{"formula": "dissociation of adsorbed SiHBr into SiBr* and H* on Si-terminated Mo₃Si(110)", "xc": "r2SCAN+rVV10//rev-vdW-DF2", "remark": "the same calculation in rev-vdW-DF2 missed its lab check; the top lies below the separated reactants or products", "ETS − EIS, with the adsorbed reactant as initial state [eV]": 0.16}
{"formula": "Ga₂O₃ in the amorphous phase", "case": "O atom (bonded to 3 Ga; 2.63 Å from the defect) at interstitial H (charge +1; as a hydroxyl; nearest metals Ga at 2.4 Å, Ga at 2.5 Å, Ga at 2.7 Å, Ga at 3.1 Å and Ga at 3.3 Å)", "xc": "r2SCAN", "remark": "such values missed their lab check; a learned potential made the glass; includes a lasting rearrangement of the glass", "nuclear quadrupole coupling constant C_Q of ¹⁷O [MHz]": 5.63, "EFG asymmetry parameter η": 0.56}
{"formula": "Sc interstitial in a-InGaZnO₄", "case": "Fermi level at the middle of the band gap", "xc": "DD-PBE0 on r2SCAN geometries", "remark": "not checked against measurements; a learned potential made the glass", "lowest-energy charge state [e]": 3}
{"formula": "bare W(110)", "case": "reaction Hf(NMe2)4 → Hf(NMe2)3* + NMe2* (Hf(NMe2)4 = tetrakis(dimethylamido)hafnium) at a full inhibitor layer of methanesulfonic acid (bound by MeSO3H → CH3SO3* + ½ H2; 6.1 per nm²), 1.48 nm² cell, gas at 10 Pa", "xc": "transition-state theory on rev-vdW-DF2//r2SCAN+rVV10", "remark": "not checked against measurements; an inhibitor lifts off the surface, over an unknown barrier; from a constrained structure, not a true saddle; includes a rearrangement of the surface; the inhibitors move aside, over an unknown barrier; with estimated vibrations", "log10(k/s⁻¹) from the adsorbed state at 250 °C": -29.4}
{"formula": "a-TiO₂ (4.1 OH/nm²)", "case": "bis(cyclopentadienyl)dihydridomolybdenum adsorbed, supercell area of 1.46 nm²", "xc": "r2SCAN+rVV10", "remark": "not checked against measurements; one patch of a glass that a learned potential made", "energy change on adsorption of the intact molecule (negative if bound) [eV]": -1.33}
{"formula": "Pca2_1 Hf₀.₅Zr₀.₅O₂:Sn with 6.25% Sn on the cation sublattice and 3.12% uncompensated O vacancies on the O sublattice", "case": "fully relaxed Hf₁₅Zr₁₅Sn₂O₆₂ supercell, one special quasi-random structure", "xc": "PBEsol", "remark": "not checked against measurements", "cell length a [Å]": 5.263, "unit-cell edge b [Å]": 5.020, "c [Å]": 5.076}
{"formula": "HfO₂ (001) facet (monoclinic, aminated, bridging NH₂ density 3.8 nm⁻², bridging OH density 3.8 nm⁻²) after an areal HF uptake of 1.9 nm⁻²", "case": "cell area 1.05 nm²", "xc": "HSE06//r2SCAN+rVV10", "remark": "a rebuilt layer, which a real surface needn't reach; the starting surface has a lower form", "valence band edge of the slab, referenced to the vacuum level [eV]": -5.90, "conduction band edge position of the slab vs. vacuum [eV]": -0.69}
{"formula": "inverse spinel Zn₂SnO₄", "sg": "P4₁22", "case": "Y replacing Zn (YZn), at the 4c position, 4 × O at ⟨d⟩ = 1.99 Å", "xc": "r2SCAN with HSE06 band edges", "remark": "a further charge may be stable; this method missed its lab check", "upper limit of the stable charge-state range [e]": 1, "lowest value of q among the stable charge states [e]": 0.00}
{"formula": "HF-modified α-Al₂O₃(0001) (2.9 molecules/nm² adsorbed on the bare surface)", "case": "cell area 1.37 nm²", "xc": "HSE06//r2SCAN+rVV10", "valence band edge of the slab, referenced to the vacuum level [eV]": -9.34, "conduction band edge position of the slab vs. vacuum [eV]": -3.40}
{"formula": "one Cu atom on substrate-free monolayer 1H-MoSe₂ with a Mo-centred vacancy complex that includes all six Se neighbours, three from each face", "case": "adsorbed state, 74-atom supercell of the sheet", "xc": "r2SCAN+rVV10", "remark": "the spin state depends on the k-mesh", "top filled electronic level, measured from the vacuum level on the side where the atom sits [eV]": -5.45, "E_LUMO − E_vac (atom side) [eV]": -5.20}
{"formula": "complex of an O vacancy with extra H and F near the SiO₂/InGaZnO₄ interface (both amorphous, model 2)", "case": "distance from interface 1 into the amorphous SiO₂: 0.4 Å", "xc": "TASK", "remark": "one site in one model; shallow levels aren't counted; includes a wider rearrangement of the stack; its depth differs with its charge", "stable charge state at the VBM of amorphous InGaZnO₄ [e]": 2, "stable defect charge for the Fermi level at the bottom of the conduction band of amorphous InGaZnO₄ [e]": 0.00}
{"formula": "Ge(110):H", "case": "reaction GeH2(g) + H* → GeH3* (insertion in a surface bond) at a surface Ge atom, surface supercell of 1.36 nm²", "xc": "transition-state theory on RPBE//r2SCAN+rVV10", "remark": "not checked against measurements", "log10(k/s⁻¹) from the adsorbed state at 300 °C": 12.1}
{"formula": "the second transition state in the aqueous cleavage of the Ge-N bond of Ge(OH)3-NHGe(OH)3 (a cluster model of the oxidised surface of a nitride of Ge) by HF2⁻", "case": "3 further explicit waters, etchant at 1 mol/L, associative path; at this point: H transfer", "xc": "ωB97M-V/SMD//B3LYP-D4", "WBI of the Ge–N bond to the leaving group": 0.65, "IAO atomic charge at the Ge centre [e]": 1.72, "intrinsic atomic orbital (IAO) charge of the departing nitrogen [e]": -1.01}
{"formula": "amorphous mixed oxide of indium, gallium and zinc in the atomic proportions 2:1:3", "case": "O atom (bonded to 1 In and 2 Ga at 1.80 to 2.19 Å), undefected host, quenched structure no. 1", "xc": "LAK on r2SCAN geometries", "remark": "such values missed their lab check; a learned potential made the glass; the sign means little, as η is near 1", "nuclear quadrupole coupling constant C_Q of ¹⁷O [MHz]": 4.00}
{"formula": "an isolated pair of neutral Ag and Ba atoms", "case": "lowest electronic state found, relative to the separate atoms", "xc": "scalar-relativistic LDA", "remark": "not checked against measurements", "potential energy of interaction with the atoms 2.4 Å apart [eV]": -1.262, "potential energy of interaction with the atoms 2.6 Å apart [eV]": -1.813}
{"formula": "S substituting for Co at the coincidence interface of Si-terminated CoSi2(111) with β-Si3N4(0001)", "case": "solute coverage 1 atom per 0.49 nm², 4:1 coincidence cell, 0° rotation, Si₃N₄ strained -1.2% and -1.2%", "xc": "RPBE", "remark": "the same calculation in r2SCAN missed its lab check; an idealized interface, with no sites tried inside the Si3N4; the fracture surfaces are metastable", "Rice-Wang change in work of separation per solute atom, solute on the CoSi₂ fracture surface (negative if embrittling) [eV]": -1.00}